Computed values

Crystal & Functional & Remark & Result \\
\hline
diffusion of hafnium in bulk copper & r2SCAN & this method missed its lab check & relative energy of substitutional Hf, referenced to the most stable Hf state there 0.00 eV; excess energy of the Hf_Cu–V_Cu defect complex over the most favorable Hf state there 0.95 eV \\
intergranular diffusion of Hf along the Σ5 (210)[001] symmetrical tilt boundary in fcc Ir & PBEsol & the same calculation in r2SCAN missed its lab check & relative energy of substitutional Hf, referenced to the most stable Hf state there 0.00 eV; excess energy of the Hf_Ir–V_Ir defect complex over the most favorable Hf state there 0.62 eV; relative stability of the Hf interstitial/interstitialcy (energy above the lowest-energy Hf state there) 1.78 eV \\